HfWO5 (Pm); GGA-PBE; volume: 14.0 A^3/atom
W2AlN3 (P3m1); PET-OMAD-S (machine-learned potential) (remark: without LO-TO splitting); highest optical phonon frequency at Γ: 959 cm-1